hybrid DFT (HSE06) run on Cs2PbF6 (cesium lead fluoride) (P-3m1), (11-20)-oriented surface, t_film = 12.8 Å finished: E_vac − E_CBM = 3.80 eV
r2SCAN+rVV10 run on cobalt(II) hexafluoroantimonate (CoSb2F12) (P-1), two-dimensional structure, 2L finished: E_vac − E_CBM = 6.37 eV
TASK run on ScInN2 (scandium indium nitride) (Pmc2_1), (010)-oriented surface, t_film = 18.3 Å finished: E_vac − E_CBM = 2.91 eV
HSE06+D3 run on ZrGeSSe3 (Cmc21), sheet, 2 layers finished: E_vac − E_CBM = 3.88 eV
DFT (r2SCAN) run on KCuTe (potassium copper telluride) (P-6m2), (11-20)-oriented surface, t_film = 11.0 Å finished: E_vac − E_CBM = 2.39 eV
DFT (PBEsol) run on (110) wurtzite-derived Mg2SbN3 surface, t_film = 5.1 Å finished: E_vac − E_CBM = 4.43 eV
DFT (PBEsol) run on (010) Ca4PBr5 surface (C2/m), t_film = 4.2 Å finished: E_vac − E_CBM = 2.92 eV
r2SCAN+rVV10 run on MoWS3Te (Pm), two-dimensional structure, 1L (remark: doubtful) finished: E_vac − E_CBM = 3.53 eV
rVV10 run on vanadium oxyphosphate (VPO5) (P4/nmm), two-dimensional structure, 1L finished: E_vac − E_CBM = 6.22 eV
HISS run on (100) Al4GaN2P3 surface (I-4m2), t_film = 7.2 Å finished: E_vac − E_CBM = 3.72 eV
rVV10 run on Ga5InTe3Se3 (Cm), two-dimensional structure, 2L (remark: doubtful) finished: E_vac − E_CBM = 4.15 eV
DFT (r2SCAN) run on BaAgSeF (P4/nmm), (100) surface, 8.6 Å film finished: E_vac − E_CBM = 2.24 eV